Calculated properties

AlN, silicon-titanium pair (Si(Al)–Ti(Al)), charge +1, spin 1/2, about C1 symmetry, nucleus: Al with 4 N at 1.86 to 1.95 Å, 3.15 Å from the atom with the most spin by PBEsol on HSE06 geometries -> ²⁷Al C_Q 4.58 MHz, ∫(ρ↑ − ρ↓) dV over the atom's Voronoi cell 0.005 electrons